Relaxed structures from a DFT study of a P vacancy near the interface of HfO2 on In-terminated InP(001)

They can include metastable forms and reference structures, such as a clean host or a free molecule. Learned potentials proposed many of the starting structures, and made any amorphous part.

A periodic cell (H2Hf40In48O91P39, charge +3), relaxed in r2SCAN:
220
Lattice="11.8136 0 0 0 11.8136 0 -0.8021 0.7051 27.9106" pbc="T T T"
O 1.477 1.472 0.233
In 9.116 5.636 0.175
In 11.628 8.848 0.22
In 11.648 3.206 0.487
H 9.703 10.463 0.506
In 8.837 0.193 0.569
In 2.826 0.072 1.131
P 7.221 4.444 1.526
P 1.493 4.906 1.562
P 10.081 7.47 1.648
P 6.893 10.379 1.658
P 4.407 1.857 1.843
P 10.172 1.785 2.035
P 1.115 10.314 1.977
In 11.636 6.071 3.146
In 8.539 8.98 3.07
In 2.739 3.31 3.156
In 5.694 0.158 3.272
In 11.556 0.188 3.414
In 8.582 3.164 3.372
In 6.059 5.715 3.379
In 2.4 9.248 3.802
P 1.326 1.733 4.671
P 4.221 4.654 4.722
P 10.122 4.674 4.713
P 7.158 7.55 4.682
P 9.993 10.434 4.657
P 7.141 1.612 4.776
P 4.225 10.564 4.836
P 1.148 7.429 4.866
In 5.654 3.11 6.233
In 11.573 3.125 6.176
In 8.641 6.09 6.246
In 11.456 9.039 6.247
In 8.63 11.935 6.228
In 2.687 0.269 6.281
In 2.758 6.066 6.31
In 5.671 8.978 6.261
P 10.115 1.616 7.653
P 4.173 1.706 7.725
P 1.21 4.596 7.67
P 7.121 4.61 7.679
P 4.176 7.572 7.746
P 10.055 7.564 7.731
P 1.176 10.537 7.651
P 7.162 10.463 7.686
In 8.614 3.093 9.122
In 5.669 11.974 9.102
In 2.662 3.172 9.194
In -0.249 6.085 9.173
In 5.644 6.065 9.222
In 8.603 9.017 9.244
In 2.629 9.058 9.177
In 11.54 11.969 9.225
P 7.134 1.605 10.58
P 1.19 1.703 10.641
P 10.068 4.59 10.573
P 4.159 10.556 10.551
P 4.072 4.67 10.684
P 7.126 7.533 10.678
P 1.162 7.587 10.661
P 10.126 10.428 10.715
In 5.58 3.081 11.968
In 5.607 9.081 12.033
In 2.708 12.036 12.031
In -0.22 3.258 12.123
In 8.612 5.997 12.118
In 8.587 11.911 12.08
In 2.557 6.143 12.234
In -0.303 8.913 12.331
P 10.036 1.705 13.427
P 7.023 4.515 13.446
P 1.336 10.541 13.514
P 4.187 1.653 13.573
P 4.132 7.716 13.555
P 7.064 10.493 13.564
P 10.002 7.337 13.736
P 0.975 4.793 13.758
In 2.849 3.442 14.707
In 11.383 11.878 14.688
In 5.645 6.126 14.792
In 8.356 2.909 14.854
In 8.412 8.887 14.994
In 5.798 12.123 15.042
In 2.981 9.386 15.089
O 10.181 10.21 15.162
O 3.995 5.084 15.582
In 10.999 6.022 15.776
O 7.241 1.507 15.927
O 9.506 4.348 15.906
O 7.111 7.17 15.892
O 4.489 10.648 15.985
H 2.161 8.975 16.547
O -0.415 7.962 16.721
O 2.49 3.098 16.763
O -0.214 11.858 16.756
Hf 10.694 9.885 17.044
O 0.915 5.667 17.123
O 8.612 9.08 17.16
Hf 3.089 5.12 17.386
O 5.054 1.186 17.578
O 6.972 3.658 17.682
Hf 8.901 4.124 17.796
O 2.984 7.122 17.829
O 6.811 11.267 17.773
O 9.098 2.084 17.902
Hf 7.174 7.419 17.872
Hf 4.83 10.886 17.912
O -0.037 2.856 17.969
O 10.23 5.804 17.959
Hf 7.092 1.552 18.12
Hf 3.377 2.041 18.196
Hf 0.966 7.577 18.203
O 5.8 8.831 18.241
O 4.366 3.893 18.331
O 0.568 9.572 18.327
Hf 10.915 1.12 18.357
O 5.457 6.343 18.388
O 9.759 11.151 18.354
O 2.915 11.809 18.381
Hf 0.042 4.582 18.806
O 7.817 5.621 18.963
Hf 8.096 10.205 19.003
O 2.016 4.893 19.194
Hf 5.949 4.587 19.443
Hf 4.227 7.699 19.389
O 8.48 8.002 19.402
O 3.971 9.804 19.5
O 9.9 4.167 19.624
Hf 1.849 10.484 19.627
O 0.429 11.935 19.605
O 6.288 2.621 19.832
O -0.216 6.903 19.892
O 2.134 8.217 19.923
O 7.726 12.301 19.882
Hf 9.499 6.361 20.003
O 3.057 2.499 20.116
O 10.37 1.535 20.523
O 4.135 5.576 20.551
O 6.776 9.839 20.61
O 9.473 10.106 20.616
O 5.004 12.146 20.65
O 0.293 4.093 20.804
Hf 2.307 4.329 21.123
Hf 10.897 11.488 21.195
O 0.519 9.914 21.325
Hf 6.785 1.44 21.375
O 4.818 8.002 21.368
Hf 4.943 10.243 21.358
O 2.809 11.129 21.443
Hf 10.23 3.329 21.484
O 6.473 5.056 21.53
Hf 0.949 7.814 21.647
Hf 3.395 1.29 21.706
O 9.3 5.261 21.755
O 8.228 2.795 22.057
Hf 8.173 9.895 22.108
O 1.989 2.706 22.291
O 1.825 6.024 22.323
Hf 4.981 6.167 22.348
O 5.001 2.163 22.5
O 8.091 7.978 22.54
O 6.733 11.464 22.581
O 0.389 12.282 22.556
O 9.638 11.235 22.825
O -0.498 7.745 22.906
O 2.308 8.786 22.932
Hf 7.837 4.671 23.15
O 3.879 4.577 23.17
Hf 1.583 10.704 23.178
O -0.622 3.445 23.332
O 4.622 10.208 23.344
O 2.715 0.759 23.692
Hf 0.757 2.043 23.813
O 6.462 6.079 23.949
O 3.993 6.827 24.223
O 6.561 3.301 24.327
Hf 2.172 5.689 24.346
O 9.043 6.014 24.346
O 7.986 9.869 24.264
O -0.098 10.065 24.264
Hf 4.649 3.028 24.37
Hf 7.976 7.785 24.521
Hf 6.239 10.97 24.535
O 8.945 3.479 24.589
O 10.81 0.983 24.745
O 1.952 3.641 24.672
Hf 3.684 8.878 24.666
O 0.156 5.958 24.809
Hf 9.846 10.844 24.783
O 5.206 0.96 24.883
Hf -0.169 8.094 24.851
O 5.88 8.483 24.855
Hf 10.406 4.725 25.123
O 2.404 10.412 25.052
O 1.923 7.656 25.224
O 7.942 12.059 25.266
O 9.761 8.63 25.391
Hf 7.818 2.176 25.596
Hf 3.362 12.13 25.682
O 1.367 1.325 25.791
Hf 5.433 6.579 25.763
O 4.783 10.507 25.939
O 5.062 4.637 26.047
O 3.685 2.407 26.331
O -0.233 3.44 26.274
O 7.249 6.978 26.457
Hf -0.609 1.212 26.638
Hf 1.833 3.298 26.648
O 2.356 5.245 26.599
O 10.67 11.101 26.753
O 9.367 1.959 26.965
O 3.99 7.983 26.973
O 9.72 5.164 27.093
O 0.187 8.258 27.054
O 6.738 2.225 27.312
In 1.894 7.129 27.348
O 3.1 11.485 27.653
In 5.122 3.43 27.806
In 4.537 9.919 27.901

A periodic cell (H2Hf40In48O91P39, charge +2, net moment 1 μB), relaxed in r2SCAN:
220
Lattice="11.8136 0 0 0 11.8136 0 -0.8021 0.7051 27.9106" pbc="T T T"
In 9.123 5.65 0.174
In 5.258 8.862 0.21
In 11.604 8.87 0.238
O 1.452 1.5 0.251
In 11.592 3.169 0.515
H 9.702 10.422 0.47
In 8.791 0.132 0.554
In 2.884 11.767 0.838
O 3.654 7.923 1.246
P 7.217 4.453 1.506
P 1.431 4.826 1.577
P 6.868 10.335 1.591
P 10.088 7.442 1.665
P 4.388 1.761 1.779
P 1.123 10.336 1.882
P 10.123 1.72 2.027
In 2.76 8.788 3.02
In 8.514 8.953 3.038
In 2.703 3.21 3.102
In 11.628 6.01 3.178
In 8.547 3.126 3.347
In 5.987 5.717 3.322
In 5.663 11.873 3.258
In 11.583 0.134 3.355
P 1.297 7.464 4.644
P 7.148 7.5 4.647
P 4.135 10.348 4.603
P 10.014 10.383 4.606
P 7.119 1.549 4.732
P 1.32 1.662 4.651
P 4.209 4.566 4.665
P 10.099 4.607 4.706
In 11.577 8.974 6.088
In 2.706 11.899 6.122
In 5.646 3.047 6.195
In 11.576 3.067 6.151
In 2.737 6.044 6.19
In 8.633 6.048 6.218
In 5.626 8.955 6.156
In 8.637 11.879 6.173
P 4.143 1.59 7.621
P 10.108 1.562 7.628
P 1.219 4.571 7.611
P 7.112 4.557 7.649
P 10.115 7.542 7.626
P 7.143 10.408 7.62
P 1.189 10.47 7.606
P 4.173 7.516 7.681
In 5.665 11.929 9.046
In 2.672 3.103 9.103
In 8.614 3.05 9.096
In -0.25 6.049 9.118
In 2.645 9 9.13
In 5.637 6.028 9.175
In 8.629 8.968 9.15
In -0.26 11.911 9.175
P 10.075 4.555 10.548
P 4.163 10.513 10.524
P 7.123 1.56 10.552
P 1.196 1.664 10.598
P 4.068 4.609 10.631
P 1.165 7.541 10.632
P 7.148 7.496 10.624
P 10.122 10.381 10.676
In 5.578 3.045 11.947
In 5.63 9.043 11.993
In 8.589 11.872 12.048
In 2.714 12.007 12.003
In -0.207 3.218 12.098
In 8.616 5.965 12.096
In 2.563 6.091 12.195
In -0.296 8.876 12.299
P 10.033 1.668 13.416
P 7.021 4.482 13.437
P 4.141 7.685 13.52
P 1.338 10.515 13.499
P 4.184 1.629 13.575
P 7.066 10.46 13.557
P 0.984 4.758 13.746
P 10.001 7.309 13.736
In 2.862 3.433 14.729
In 11.382 11.843 14.69
In 5.643 6.103 14.783
In 8.353 2.873 14.856
In 8.411 8.86 15.003
In 5.802 12.092 15.042
In 2.999 9.363 15.072
O 10.18 10.18 15.182
O 3.998 5.082 15.618
In 10.996 6.011 15.796
O 9.492 4.319 15.919
O 7.091 7.149 15.909
O 7.223 1.492 15.953
O 4.482 10.641 16.015
H 2.154 8.921 16.504
O 2.495 3.101 16.788
O -0.432 7.945 16.764
O -0.23 11.845 16.766
O 0.914 5.657 17.145
Hf 10.684 9.872 17.067
O 8.591 9.064 17.173
Hf 3.091 5.126 17.424
O 5.043 1.183 17.64
O 6.956 3.64 17.726
Hf 8.886 4.11 17.81
O 6.799 11.262 17.819
O 9.087 2.071 17.932
O 2.97 7.13 17.874
Hf 7.151 7.417 17.887
O -0.029 2.831 18.001
O 10.227 5.78 17.968
Hf 4.817 10.88 17.951
Hf 7.079 1.539 18.166
Hf 3.357 2.037 18.231
Hf 0.952 7.566 18.249
O 5.779 8.829 18.264
O 0.58 9.565 18.34
Hf 10.905 1.099 18.378
O 4.351 3.891 18.381
O 5.438 6.343 18.43
O 9.738 11.138 18.364
O 2.9 11.804 18.419
Hf 0.036 4.565 18.825
O 7.807 5.619 18.966
Hf 8.083 10.189 19.04
O 2 4.907 19.23
Hf 4.209 7.71 19.439
O 8.462 8 19.419
Hf 5.944 4.585 19.476
O 9.889 4.156 19.637
O 3.968 9.815 19.556
O 0.411 11.917 19.629
Hf 1.841 10.469 19.673
O 6.28 2.615 19.885
O -0.241 6.901 19.922
O 7.71 12.295 19.937
Hf 9.488 6.356 20.015
O 2.117 8.218 19.975
O 3.02 2.502 20.146
O 10.366 1.535 20.543
O 4.105 5.612 20.586
O 6.754 9.847 20.643
O 9.467 10.119 20.645
O 4.987 12.15 20.702
O 0.277 4.093 20.829
Hf 2.279 4.359 21.175
Hf 10.895 11.498 21.243
Hf 6.758 1.429 21.426
O 4.799 8.038 21.421
O 0.511 9.922 21.368
Hf 10.206 3.324 21.503
O 6.454 5.062 21.544
Hf 4.93 10.256 21.46
O 2.801 11.129 21.492
Hf 3.379 1.303 21.727
Hf 0.923 7.81 21.723
O 9.278 5.26 21.759
O 8.211 2.79 22.084
Hf 8.157 9.924 22.139
O 1.999 2.733 22.35
O 1.813 6.026 22.393
Hf 4.965 6.193 22.376
O 4.979 2.176 22.532
O 8.109 8.009 22.552
O 0.402 12.307 22.592
O 6.64 11.397 22.656
O 9.598 11.306 22.839
O -0.515 7.75 22.972
O 2.237 8.776 23.037
O 3.896 4.607 23.225
Hf 7.827 4.687 23.172
Hf 1.572 10.706 23.23
O -0.632 3.464 23.338
O 4.509 10.245 23.462
O 2.719 0.77 23.725
Hf 0.735 2.085 23.861
O 6.471 6.145 23.931
O 4.005 6.892 24.22
O 9.043 6.021 24.338
O 8.015 9.891 24.284
O -0.127 10.081 24.271
Hf 4.635 3.062 24.4
O 6.55 3.319 24.354
Hf 2.176 5.74 24.464
Hf 8.015 7.811 24.539
O 8.939 3.496 24.599
O 1.962 3.683 24.727
Hf 6.192 10.872 24.65
O 10.808 1.009 24.761
O 0.157 5.989 24.84
Hf 3.638 8.887 24.819
Hf 9.84 10.868 24.801
O 5.178 0.923 24.898
Hf -0.14 8.116 24.939
O 5.917 8.641 24.9
Hf 10.402 4.742 25.142
O 2.331 10.451 25.153
O 7.89 12.043 25.32
O 1.941 7.684 25.372
O 9.767 8.628 25.424
Hf 7.819 2.172 25.61
Hf 3.349 12.181 25.624
O 1.373 1.332 25.825
Hf 5.453 6.583 25.757
O 5.027 4.661 26.055
O -0.226 3.428 26.239
O 4.625 10.561 26.205
O 3.676 2.417 26.335
O 7.276 6.986 26.436
Hf -0.613 1.219 26.666
Hf 1.818 3.354 26.709
O 2.301 5.308 26.698
O 10.646 11.112 26.733
O 4.149 7.858 26.828
O 9.363 1.963 26.97
O 9.702 5.142 27.091
O 0.152 8.242 27.099
O 6.727 2.234 27.301
In 1.939 7.246 27.616
In 5.128 3.45 27.833

A periodic cell (H2Hf40In48O91P39, charge +2, net moment 1 μB), relaxed in r2SCAN:
220
Lattice="11.8136 0 0 0 11.8136 0 -0.8021 0.7051 27.9106" pbc="T T T"
O 1.422 1.446 0.237
In 9.083 5.662 0.187
In 5.121 9.323 0.32
In 11.607 3.237 0.47
In 11.281 9.465 0.743
In 8.778 0.48 0.777
H 10.007 10.753 1.052
O 2.066 6.133 1.24
In 2.785 0.151 1.253
P 7.082 4.684 1.568
P 7.07 10.573 1.641
P 10.083 7.479 1.689
P 4.409 1.935 1.863
P 1.3 4.831 1.854
P 10.236 1.953 2.188
P 1.33 10.26 2.239
In 8.518 9.038 3.134
In 5.53 6.298 3.178
In 3.17 8.565 3.195
In 5.76 0.213 3.31
In 2.808 3.323 3.32
In 8.463 3.365 3.364
In 11.539 6.158 3.389
In 11.64 0.194 3.498
P 7.131 7.595 4.7
P 4.21 10.507 4.669
P 10.025 10.473 4.689
P 7.168 1.708 4.791
P 1.343 1.769 4.763
P 4.271 4.736 4.787
P 10.035 4.71 4.831
P 1.32 7.577 4.751
In 2.755 0.178 6.199
In 8.638 0.171 6.225
In 11.558 3.164 6.228
In 5.676 9.086 6.212
In 11.595 9.074 6.17
In 5.673 3.173 6.251
In 2.705 6.105 6.283
In 8.571 6.171 6.295
P 10.115 1.637 7.691
P 4.177 1.696 7.683
P 1.204 4.636 7.702
P 7.11 4.652 7.741
P 4.186 7.614 7.708
P 10.113 7.63 7.682
P 7.172 10.513 7.696
P 1.221 10.561 7.667
In 8.612 3.12 9.142
In 5.668 12.008 9.097
In 2.672 3.161 9.157
In 5.609 6.118 9.22
In 11.547 6.128 9.167
In 8.637 9.044 9.203
In 2.659 9.06 9.167
In -0.25 11.978 9.222
P 7.134 1.619 10.598
P 10.076 4.613 10.587
P 4.171 10.57 10.56
P 1.204 1.717 10.651
P 4.059 4.673 10.678
P 1.171 7.602 10.669
P 7.145 7.561 10.659
P 10.139 10.438 10.722
In 5.57 3.092 11.962
In 5.622 9.089 12.021
In 2.71 12.034 12.032
In -0.22 3.264 12.12
In 8.599 6.01 12.107
In 8.586 11.909 12.074
In 2.547 6.137 12.225
In -0.297 8.914 12.327
P 10.04 1.697 13.43
P 7.022 4.51 13.446
P 4.14 7.71 13.542
P 1.34 10.541 13.534
P 4.191 1.648 13.582
P 7.067 10.49 13.578
P 9.998 7.333 13.739
P 0.973 4.787 13.775
In 2.845 3.426 14.709
In 11.378 11.87 14.7
In 8.335 2.876 14.84
In 5.638 6.115 14.779
In 8.409 8.874 14.996
In 2.988 9.368 15.083
In 5.788 12.106 15.052
O 10.17 10.206 15.18
O 4.005 5.059 15.596
In 10.993 5.984 15.755
O 9.493 4.301 15.902
O 7.107 7.142 15.9
O 7.233 1.485 15.954
O 4.483 10.621 16.017
H 2.152 8.878 16.519
O -0.421 7.936 16.713
O 2.503 3.064 16.772
O -0.219 11.831 16.773
O 0.928 5.644 17.12
Hf 10.688 9.86 17.051
O 8.612 9.053 17.171
Hf 3.103 5.076 17.396
O 5.062 1.15 17.621
O 6.971 3.606 17.727
Hf 8.903 4.078 17.792
O 3.008 7.079 17.843
O 6.822 11.23 17.806
O 9.098 2.035 17.93
O 10.222 5.76 17.936
Hf 7.18 7.38 17.873
Hf 4.84 10.851 17.943
O -0.043 2.824 17.966
Hf 0.988 7.558 18.149
Hf 7.1 1.505 18.153
Hf 3.378 2.006 18.214
O 5.801 8.79 18.244
O 4.377 3.851 18.348
O 0.582 9.551 18.317
Hf 10.922 1.086 18.375
O 5.476 6.306 18.425
O 9.769 11.109 18.391
O 2.917 11.777 18.397
Hf 0.043 4.559 18.795
O 7.827 5.58 18.966
Hf 8.102 10.153 19.03
O 2.02 4.811 19.188
Hf 4.243 7.673 19.396
O 8.491 7.96 19.401
Hf 5.959 4.538 19.46
O 3.984 9.775 19.527
O 9.908 4.125 19.609
Hf 1.851 10.452 19.631
O 0.442 11.912 19.63
O -0.19 6.841 19.83
O 6.293 2.562 19.877
O 2.14 8.184 19.915
O 7.722 12.237 19.938
Hf 9.5 6.318 19.999
O 3.064 2.451 20.137
O 10.37 1.486 20.535
O 4.106 5.547 20.556
O 6.766 9.78 20.622
O 9.474 10.048 20.644
O 4.991 12.094 20.69
O 0.275 4.068 20.805
Hf 2.286 4.279 21.126
Hf 10.892 11.435 21.212
O 0.533 9.867 21.302
Hf 6.754 1.367 21.41
O 4.764 7.978 21.398
Hf 4.945 10.193 21.441
Hf 10.211 3.284 21.475
O 6.428 4.99 21.528
O 2.814 11.047 21.479
Hf 0.94 7.741 21.561
Hf 3.38 1.239 21.734
O 9.252 5.194 21.721
O 8.212 2.728 22.085
Hf 8.159 9.863 22.129
O 1.959 2.66 22.293
O 1.81 5.978 22.322
Hf 4.927 6.128 22.353
O 4.978 2.107 22.531
O 8.094 7.946 22.514
O 6.616 11.306 22.641
O 0.387 12.226 22.577
O 11.157 7.676 22.669
O 9.583 11.263 22.821
Hf 7.802 4.593 23.139
O 3.848 4.539 23.207
O 1.979 8.618 23.157
Hf 1.601 10.671 23.2
O 11.139 3.391 23.326
O 4.46 10.113 23.419
O 2.706 0.736 23.709
Hf 0.727 2.003 23.819
O 6.444 6.064 23.873
O 3.907 6.848 24.21
O -0.151 10.08 24.176
O 6.532 3.254 24.338
O 9.026 5.926 24.259
O 8.055 9.808 24.298
Hf 4.619 2.975 24.404
Hf 2.152 5.622 24.383
Hf 8.039 7.727 24.491
Hf -0.138 8.062 24.508
Hf 6.201 10.801 24.637
O 8.91 3.425 24.676
O 1.887 3.624 24.67
O 0.146 5.938 24.674
O 10.751 0.957 24.766
O 5.941 8.524 24.811
Hf 9.842 10.835 24.787
O 5.22 0.864 24.942
Hf 3.634 8.852 24.862
Hf 10.384 4.693 25.11
O 2.332 10.405 25.113
O 9.896 8.458 25.292
O 7.881 11.968 25.315
O 1.747 7.724 25.548
Hf 7.747 2.102 25.626
Hf 5.489 6.544 25.691
Hf 3.366 12.093 25.734
O 1.309 1.3 25.775
O 4.985 4.639 26.001
O 4.695 10.408 26.075
O 3.654 2.397 26.272
O -0.291 3.397 26.275
O 7.317 6.919 26.373
O 2.257 5.16 26.648
Hf -0.651 1.18 26.662
Hf 1.802 3.206 26.668
O 4.177 7.754 26.761
O 10.662 11.036 26.75
O 9.294 1.844 27.035
O 9.734 5.225 27.065
O 6.711 2.378 27.325
In 2.338 7.061 27.441
O 3.084 11.711 27.698
In 5.112 3.592 27.863

A periodic cell (H2Hf40In48O91P39, net moment 1 μB), relaxed in r2SCAN:
220
Lattice="11.8136 0 0 0 11.8136 0 -0.8021 0.7051 27.9106" pbc="T T T"
O 1.163 1.856 0.211
In 9.148 5.574 0.179
In 4.995 9.113 0.236
In 11.642 8.843 0.278
In 8.765 0.159 0.602
H 9.751 10.508 0.566
In 3.134 11.389 0.609
In 11.564 3.27 0.843
O 3.601 7.814 1.31
P 7.167 4.517 1.478
P 4.169 1.758 1.594
P 10.035 7.458 1.647
P 6.862 10.378 1.605
P 1.396 4.956 1.729
P 1.119 10.459 1.797
P 9.997 1.771 2.117
In 5.577 6.15 2.907
In 2.675 8.824 3.005
In 5.577 0.15 3.147
In 2.7 3.249 3.128
In 8.452 8.986 3.061
In 11.55 0.17 3.324
In 11.55 6.12 3.255
In 8.395 3.235 3.356
P 1.267 1.703 4.649
P 4.225 4.66 4.604
P 7.063 7.492 4.599
P 4.085 10.416 4.561
P 9.987 10.428 4.603
P 7 1.607 4.711
P 10.019 4.654 4.72
P 1.23 7.569 4.7
In 11.518 3.109 6.128
In 2.712 6.058 6.125
In 5.605 8.997 6.074
In 11.513 9.052 6.13
In 2.669 11.943 6.097
In 8.562 11.933 6.112
In 5.568 3.144 6.159
In 8.534 6.114 6.182
P 4.098 1.645 7.61
P 10.042 1.599 7.606
P 1.173 4.618 7.588
P 4.133 7.563 7.634
P 10.051 7.573 7.627
P 1.159 10.532 7.626
P 7.091 10.454 7.592
P 7.06 4.601 7.654
In 5.619 11.973 9.014
In 2.619 3.144 9.077
In 8.564 3.092 9.077
In 5.58 6.081 9.145
In 11.521 6.088 9.092
In 2.618 9.028 9.103
In 8.572 9.013 9.123
In 11.499 11.965 9.158
P 7.08 1.591 10.544
P 10.041 4.586 10.54
P 4.132 10.547 10.511
P 1.152 1.708 10.595
P 4.02 4.646 10.619
P 7.102 7.534 10.613
P 1.132 7.571 10.62
P 10.078 10.415 10.662
In 5.532 3.078 11.928
In 5.593 9.077 11.984
In 8.545 11.899 12.033
In 2.677 12.038 11.981
In -0.251 3.252 12.096
In 8.579 6.003 12.074
In 2.524 6.12 12.185
In -0.333 8.906 12.273
P 10.002 1.682 13.409
P 6.987 4.509 13.415
P 4.109 7.71 13.516
P 1.312 10.538 13.485
P 4.148 1.652 13.569
P 7.036 10.482 13.557
P 9.978 7.331 13.723
P 0.955 4.779 13.755
In 2.834 3.451 14.743
In 11.359 11.861 14.685
In 8.312 2.888 14.829
In 5.62 6.128 14.77
In 8.395 8.882 14.995
In 5.764 12.109 15.042
In 2.969 9.387 15.066
O 10.169 10.192 15.179
O 3.992 5.089 15.613
In 11.003 6.025 15.779
O 7.196 1.504 15.937
O 9.472 4.321 15.876
O 7.071 7.167 15.895
O 4.459 10.65 16.022
H 2.132 8.939 16.5
O -0.414 7.957 16.749
O 2.506 3.11 16.803
O -0.214 11.836 16.758
O 0.94 5.668 17.133
Hf 10.693 9.876 17.059
O 8.588 9.059 17.159
Hf 3.123 5.142 17.441
O 5.035 1.182 17.642
O 6.957 3.643 17.712
Hf 8.887 4.115 17.77
O 6.791 11.261 17.803
O 9.086 2.074 17.909
O 10.235 5.778 17.908
O 2.978 7.147 17.873
Hf 7.155 7.422 17.876
O -0.029 2.823 17.98
Hf 4.808 10.881 17.959
Hf 7.076 1.544 18.159
Hf 0.958 7.568 18.25
Hf 3.357 2.039 18.253
O 5.786 8.829 18.275
O 9.723 11.146 18.324
Hf 10.903 1.093 18.376
O 4.362 3.882 18.392
O 5.434 6.334 18.399
O 0.585 9.565 18.353
O 2.902 11.803 18.438
Hf 0.05 4.567 18.792
O 7.815 5.627 18.943
Hf 8.079 10.196 19.036
O 2.016 4.904 19.22
O 8.473 8.005 19.405
Hf 5.957 4.589 19.478
Hf 4.219 7.698 19.453
O 9.898 4.169 19.582
O 3.967 9.81 19.567
O 0.419 11.909 19.621
Hf 1.846 10.459 19.705
O 6.279 2.614 19.87
O -0.241 6.879 19.891
O 7.691 12.295 19.916
Hf 9.493 6.356 20.008
O 2.123 8.204 19.984
O 3.032 2.492 20.171
O 10.354 1.51 20.498
O 4.122 5.641 20.563
O 6.779 9.834 20.646
O 9.482 10.15 20.619
O 4.971 12.148 20.71
O 0.281 4.088 20.786
Hf 2.28 4.361 21.177
Hf 10.927 11.504 21.264
Hf 6.73 1.417 21.423
Hf 10.176 3.311 21.431
O 4.824 8.033 21.422
O 0.518 9.913 21.382
O 6.464 5.029 21.529
Hf 4.955 10.252 21.464
O 2.805 11.125 21.538
O 9.261 5.241 21.716
Hf 3.342 1.302 21.778
Hf 0.973 7.799 21.76
O 8.208 2.76 22.063
Hf 8.205 9.907 22.136
O 1.975 2.748 22.352
O 1.824 6 22.419
Hf 4.998 6.175 22.383
O 8.201 7.978 22.512
O 4.96 2.147 22.55
O 6.696 11.395 22.632
O 0.437 12.316 22.584
O 9.66 11.259 22.864
O -0.48 7.689 22.979
O 2.27 8.783 23.03
O -0.662 3.41 23.201
O 3.908 4.594 23.164
Hf 7.846 4.634 23.194
Hf 1.565 10.708 23.289
O 4.574 10.221 23.45
O 2.666 0.805 23.844
Hf 0.688 2.162 23.883
O 6.519 6.118 23.906
O 4.033 6.852 24.214
O 9.106 5.927 24.335
O 8.057 9.831 24.269
O -0.077 9.98 24.31
Hf 4.601 3.068 24.435
O 6.549 3.337 24.36
Hf 2.238 5.658 24.506
Hf 8.058 7.743 24.5
O 8.963 3.411 24.601
Hf 6.262 10.849 24.637
O 11.049 0.845 24.816
O 2.198 3.555 24.762
O 0.189 5.862 24.846
O 5.976 8.546 24.847
Hf 3.682 8.852 24.813
Hf 9.904 10.786 24.844
O 5.289 0.922 24.889
Hf -0.117 8.002 24.96
Hf 10.426 4.628 25.212
O 2.404 10.41 25.161
O 1.959 7.604 25.347
O 7.957 11.996 25.299
O 9.792 8.557 25.411
Hf 7.776 2.119 25.601
Hf 3.476 12.118 25.665
O -0.009 3.111 25.753
Hf 5.48 6.622 25.787
O 4.945 4.695 25.996
O 4.764 10.502 26.103
O 3.782 2.364 26.342
O 7.353 6.9 26.401
O 1.601 1.036 26.469
Hf -0.604 1.211 26.756
Hf 1.867 3.234 26.791
O 2.213 5.227 26.763
O 4.147 7.894 26.797
O 10.591 11.071 26.77
O 9.365 1.943 26.919
O 9.834 5.048 27.122
O 0.172 8.209 27.098
O 6.723 2.235 27.3
In 1.95 7.2 27.653
In 5.142 3.491 27.845
